DFT results

PBEsol (partly with r2SCAN force constants) + T-matrix and Boltzmann transport gives substitutional Y on the C site in 4H-SiC (4H lattice with 1·10²⁰ cm⁻³ Y_C(k) centers, off-site geometry, +2 charge state, 1 unpaired electron each, ignoring phonon scattering by electrons and holes, average over x, y and z) (remark: the same calculation in r2SCAN missed its lab check on dopants that give free carriers; the defect's scattering is probably a little low; leaves out scattering by the defect's spin or reorientation; from a small supercell, whose images affect the defect strongly) a lattice thermal conductivity κL at 200 K of 150 W/mK, a lattice thermal conductivity κL at 400 K of 80.2 W/mK and a lattice thermal conductivity κL at 600 K of 60.5 W/mK.